First-principles data

## amorphous HfO2 sandwiched between TiN(001) electrodes, Hf atom (bonded to 6 O at 1.95 to 2.50 Å and 1 N at 2.31 Å; bonded to the added O; 2.4 Å into the amorphous HfO2 from the electrode's outer plane) at interstitial O (1.9 Å into the amorphous HfO2 from the electrode's outer plane) in a stack
LAK ΔSCF on r2SCAN geometries results
remark: atoms' shifts narrowly missed their lab check; one small model of the interface; the stack has a lower, rebuilt form; includes a wider rearrangement of the stack; atoms move off their sites; without the defect, a final state screened by an electron from the metal, up to 1 eV under the poorly screened one; a final state screened by an electron from the metal, up to 1 eV under the poorly screened one; the frozen core made Hf's shifts 21% too large in test molecules
change in the same atom's Hf 4f binding energy on introducing the defect: 0.86 eV

## tetragonal MoSi2 (I4/mmm), substrate-free layer, 1.17 nm thick, parallel to the (001) plane, slab of 9 atomic layers cleaved to leave Si 1.29 Å above the underlying Mo plane on each face, upper face carrying an ordered array of 9.7 N adatoms per nm²
RPBE on rescaled r2SCAN geometries results
density of states at the Fermi energy per conductor atom: 0.388 states/(eV atom)